SiO2/4H-SiC structure (polar faces) after nitridation, Si atom (bonded to 4 O at 1.57 to 1.79 Å; 2.8 Å from the defect's centre; 5.0 Å into the amorphous SiO2 from the interface at the C face (000-1) of 4H-SiC) at an O vacancy (charge +2; 2.3 Å into the amorphous SiO2 from the interface at the C face (000-1) of 4H-SiC) in a stack by r2SCAN ΔSCF on HSE06 geometries (remark: atoms' shifts narrowly missed their lab check; one small model of the interface; the frozen core made Si's shifts 12% too large in test molecules; includes this model's interface dipole; not converged with the cell's size) => Si 2p core-level shift (CLS) referenced to the average binding energy inside the 4H-SiC with the defect absent 4.61 eV
model structure 3 for the SiO2-on-Si(001) system, Si atom (bonded to 1 H at 1.48 Å and 3 Si at 2.31 to 2.33 Å; bonded to the added H; 2.1 Å into the Si from the interface) at a Si vacancy with added 3 H (charge 0; spin moment 1 μB; 3.3 Å into the Si from the interface) in a stack by PBEsol ΔSCF on HSE06 geometries (remark: atoms' shifts narrowly missed their lab check; one small model of the interface; the mean of any spin-split line; the frozen core made Si's shifts 12% too large in test molecules) => Si 2p core-level shift relative to the same atom in the defect-free structure -0.07 eV
SiO2 over Si3N4, Si atom (bonded to 3 O at 1.65 to 1.67 Å and 1 Si at 2.38 Å; 1.4 Å from the defect's centre; 1.6 Å into the amorphous SiO2 from the interface) at an O vacancy (charge 0; 0.4 Å into the amorphous SiO2 from the interface) in a stack by r2SCAN ΔSCF on HSE06 geometries (remark: atoms' shifts narrowly missed their lab check; one small model of the interface; the frozen core made Si's shifts 12% too large in test molecules; includes this model's interface dipole) => Si 2p binding energy shift relative to the average inside the defect-free amorphous Si3N4 1.08 eV
HfO2/SiO2 gate stack on Si(001), Si atom (bonded to 1 O at 1.67 Å, 1 N at 1.71 Å and 2 Si at 2.30 to 2.32 Å; bonded to the added N; 0.7 Å into the Si from the Si/SiO2 interface at the channel's upper face) at a Si dangling bond (backed by two Si and one O) with added NH2 (charge 0; 0.2 Å into the amorphous SiO2 from the Si/SiO2 interface at the channel's upper face) in a stack by HSE06 ΔSCF (remark: atoms' shifts narrowly missed their lab check; one small model of the interface; the frozen core made Si's shifts 12% too large in test molecules) => silicon 2p core-electron binding energy relative to its average inside the Si with the defect absent 1.09 eV
4H-SiC, complex formed by a substitutional scandium impurity at the silicon site and a substitutional chlorine impurity at the carbon site, 4H polytype, charge 0, on the C site with 4 Si at 1.89 Å and the Si site with 4 C at 1.88 to 1.89 Å, atom: Si with 3 C at 1.85 Å and 2 Si at 2.43 to 2.45 Å, 2.7 Å from the defect by HSE06 ΔSCF on r2SCAN geometries (remark: such values missed their lab check; the frozen core may make Si's shifts 10 to 20% too large) => Si 2p XPS chemical shift vs. the equivalent site in the defect-free crystal -1.44 eV, ΔE_B(Si 2p) relative to the perfect-crystal Si site average -1.42 eV
Si4O5N2/Si(001) interface, Si atom (bonded to 2 O at 1.63 Å and 2 Si at 2.32 to 2.36 Å; bonded to the added O; 1.1 Å into the Si from the interface) at a regular Si-Si bond with added O (charge 0; 0.9 Å into the Si from the interface) in a stack by HSE06 ΔSCF (remark: atoms' shifts narrowly missed their lab check; one small model of the interface; the frozen core made Si's shifts 12% too large in test molecules) => silicon 2p core-electron binding energy relative to its average inside the Si with the defect absent 1.61 eV
orthorhombic Hf0.5Zr0.5O2(100)/amorphous SiO2 stack, Si atom (bonded to 4 O at 1.57 to 1.65 Å; 3.5 Å from the defect's centre; 0.9 Å into the amorphous SiO2 from the interface) at an O vacancy with 2 Al in place of Hf and Zr beside it (charge 0; 1.1 Å into the orthorhombic Hf0.5Zr0.5O2 from the interface) in a stack by HSE06 ΔSCF (remark: atoms' shifts narrowly missed their lab check; one small model of the interface; the alloy is an ordered stand-in; the frozen core made Si's shifts 12% too large in test molecules) => Si 2p binding energy shift relative to the average inside the defect-free amorphous SiO2 0.19 eV
Si3N4 on polar Al0.25Ga0.75N surfaces, Si atom (bonded to 4 N at 1.68 to 1.88 Å; 2.4 Å from the defect's centre; 4.4 Å into the amorphous Si3N4 from the interface at the N face (000-1) of Al0.25Ga0.75N) at an N vacancy (charge +3; 5.3 Å into the amorphous Si3N4 from the interface at the N face (000-1) of Al0.25Ga0.75N) in a stack by PBEsol ΔSCF on HSE06 geometries (remark: atoms' shifts narrowly missed their lab check; one small model of the interface; includes a wider rearrangement of the stack; atoms move off their sites; the frozen core made Si's shifts 12% too large in test molecules) => Si 2p binding energy shift relative to the average inside the defect-free amorphous Si3N4 0.82 eV, initial-state contribution to the Si 2p core-level shift relative to the mean line position inside defect-free amorphous Si3N4 0.85 eV, final-state term in ΔE_B(Si 2p), taking the interior mean of the defect-free amorphous Si3N4 as zero -0.03 eV
zircon-type HfSiO4, complex formed by an interstitial hydrogen atom and a substitutional titanium impurity at the hafnium site, charge +1, atom: Si with 4 O at 1.60 to 1.71 Å, 2.2 Å from the defect by HSE06 ΔSCF on r2SCAN geometries (remark: such values missed their lab check; the frozen core may make Si's shifts 10 to 20% too large) => E_B(Si 2p) − E_B(Si 2p, perfect crystal) 0.85 eV